compound; space group; method; remark; excess enthalpy over a mechanical mixture of F-43m YAuAgAl and F-43m YAuAgGa [meV atom⁻¹]
Y3Au3Ag3Al2Ga; Imm2; TM; doubtful: it includes the strain energy of another functional's geometry; -2.998